LDA gives a Ni atom occupying an Al lattice site in sodalite-type C4A3 (1 in 12) a total spin moment m_s of the cell of 3 μB and a largest atomic spin magnetic moment of 1.762 μB. PBEsol gives a neutral Tb vacancy in NaTbS2 (space group R-3m) (28-atom cell) a total spin moment m_s of the cell of 39 μB and a largest atomic spin magnetic moment of 6.032 μB. r2SCAN gives a neutral H interstitial in MgCd4SeTe4 (space group Cm) (30-atom cell) (remark: doubtful: the moment doesn't fit the electron count, so bands are partly filled on this k-mesh) a total spin moment m_s of the cell of 0.889 μB and a largest atomic spin magnetic moment of 0.096 μB. AM05 predicts that a neutral I vacancy defect (3-fold site) in vacancy-ordered double perovskite rubidium hexaiodotellurate(IV) (space group P4/mnc) (36-atom cell) has a total spin moment m_s of the cell of 1 μB and a largest atomic spin magnetic moment of 0.298 μB. r2SCAN+D3(BJ)-ATM predicts that a Cd atom occupying a La lattice site in Ba2LaTaO6 (space group R-3) (1 in 4) (remark: doubtful) has a total spin moment m_s of the cell of 1 μB. PBEsol predicts that a Pd atom occupying an Al lattice site (12-fold site) in epsilon-Fe5Al8 (1 in 16) (remark: doubtful) has a total spin moment m_s of the cell of 15.3 μB. LDA gives a neutral Ti vacancy defect (site 3 of 5) in barium pentatitanate (space group P21/c) (68-atom cell) a total spin moment m_s of the cell of 1.994 μB and a largest atomic spin magnetic moment of 0.630 μB. HSE06 gives a Hf atom occupying a Mg lattice site in zinc blende magnesium selenide (1 in 27) a total spin moment m_s of the cell of 2 μB and a largest atomic spin magnetic moment of 0.997 μB. r2SCAN+D3(BJ) predicts that a S atom occupying a Cl lattice site in SrH4O2Cl2 (space group C2/c) (1 in 8) has a total spin moment m_s of the cell of 1 μB and a largest atomic spin magnetic moment of 0.518 μB. LDA predicts that a Ni atom occupying a Ge lattice site in β-trigermanium tetranitride (16.7% Ni) (remark: doubtful: the moment doesn't fit the electron count, so bands are partly filled on this k-mesh) has a total spin moment m_s of the cell of 1.25 μB and a largest atomic spin magnetic moment of 0.595 μB. vdW-DF2 gives a neutral O vacancy (site 3 of 3) in BaCoS2O8 (space group C2/m) (36-atom cell) a total spin moment m_s of the cell of 9 μB and a largest atomic spin magnetic moment of 2.635 μB. AM05 predicts that a Rh atom occupying a Si lattice site (4-fold site) in gamma-trisilicon tetranitride (16.7% Rh) (remark: doubtful) has a total spin moment m_s of the cell of 0.200 μB and a largest atomic spin magnetic moment of 0.085 μB. PBEsol gives a N atom occupying an O lattice site (6-fold site) in Fr3MnO4 (space group Imm2) (1 in 16) a total spin moment m_s of the cell of 7 μB and a largest atomic spin magnetic moment of 1.442 μB. r2SCAN predicts that P substituting for Se (next to 3 Cd and 1 Zn) in Cd2HgZn2Se5 (space group R3m) (1 in 20) (remark: doubtful: the moment doesn't fit the electron count, so bands are partly filled on this k-mesh) has a total spin moment m_s of the cell of 0.556 μB and a largest atomic spin magnetic moment of 0.186 μB. rev-vdW-DF2 predicts that W substituting for Te in InSiTe3 (space group P-31m) (1 in 18) (remark: doubtful: the moment doesn't fit the electron count, so bands are partly filled on this k-mesh) has a total spin moment m_s of the cell of 0.768 μB and a largest atomic spin magnetic moment of 0.486 μB. HSE06 gives an As atom occupying a Se lattice site in Bi2S2Se (space group Immm) (20% As) a total spin moment m_s of the cell of 1 μB and a largest atomic spin magnetic moment of 0.401 μB. PBEsol gives Cl substituting for O (site 4 of 4) in SrTiP2O8 (space group C2/c) (3.12% Cl) a total spin moment m_s of the cell of 1 μB and a largest atomic spin magnetic moment of 0.247 μB. LDA gives Mn substituting for Li in LiNbO2 (space group P63/mmc) (1 in 8) a total spin moment m_s of the cell of 4.013 μB and a largest atomic spin magnetic moment of 3.981 μB. rMS-RPBEl predicts that a Se atom occupying a Ti lattice site in ilmenite nickel titanium trioxide (1 in 8) (remark: not the ground state) has a total spin moment m_s of the cell of 16 μB and a largest atomic spin magnetic moment of 1.637 μB. r2SCAN predicts that a neutral Ga vacancy defect (site 1 of 3) in Ga5Al2As7 (space group Imm2) (28-atom cell) (remark: doubtful) has a total spin moment m_s of the cell of 0.981 μB. r2SCAN gives a Si atom occupying an In lattice site (site 1 of 2) in ZnIn2MnO6 (space group R3) (1 in 8) a total spin moment m_s of the cell of 13 μB and a largest atomic spin magnetic moment of 2.966 μB. SOGGA predicts that a Zr atom occupying a Ba lattice site in barium silicide (space group P4332) (1 in 8) (remark: doubtful) has a total spin moment m_s of the cell of 0.499 μB and a largest atomic spin magnetic moment of 0.154 μB. PBEsol+SOC gives an Y atom occupying a Ho lattice site in Rb2NaHoF6 (space group I4/m) (1 in 4) (remark: doubtful) a total spin moment m_s of the cell of 11.65 μB, a largest atomic spin magnetic moment of 3.748 μB and a maximum absolute m_orb over all atomic sites of 3.047 μB. r2SCAN gives a neutral Sc vacancy (site 2 of 3) in ScAlN2 (space group P2/m) (32-atom cell) (remark: doubtful: the moment doesn't fit the electron count, so bands are partly filled on this k-mesh) a total spin moment m_s of the cell of 2.45 μB and a largest atomic spin magnetic moment of 0.547 μB.